First-principles data

NaBi₂Cl₇ in P-1 / r2SCAN shifted to the HSE06 gap + spin-orbit coupling / refractive index at 589 nm for light polarized at 27° to a: 2.17 / refractive index at 29° from [001] at a wavelength of 589 nm: 2.20 / n(589 nm) at 12° from the b axis: 2.21
PdAuGa₄ in P4/mmm / r2SCAN / Pd-4d N(E_F) per eV per Pd atom: 0.16 / Au-5d N(E_F) per eV per Au atom: 0.089 / Ga-4s N(E_F) per eV per Ga atom: 0.11 / Ga-4p N(E_F) per eV per Ga atom: 0.32
SrLaPS in R3m / r2SCAN+rVV10 / energy separation ΔE to the next valence band: 0.00 eV
Zr3NiIr2Zn3 in P-62m / r2SCAN / real part of the relative permittivity at 633 nm: 5.7 / imaginary relative permittivity (2nk) at 633 nm: 22